First-principles data

formula & system & theory & remark & Gibbs energy of the product complex relative to the separated reactants (25 °C) [kJ/mol] \\
\hline
the aqueous cleavage of the Ta-O bond of TaO(OH)2-OTaO(OH)2 (a cluster model of Ta2O5) by HF with H3O⁺ & 3 further explicit waters, etchant at 1 mol/L, its parts already together, a path on which the metal first binds the new group & PBE0-D3(BJ)/SMD//B3LYP-D4 & this method missed its lab check; includes the metal's uptake of water; the metal may hold too few waters; forms with a further bridge, which can be much lower, were left out & -93.5 \\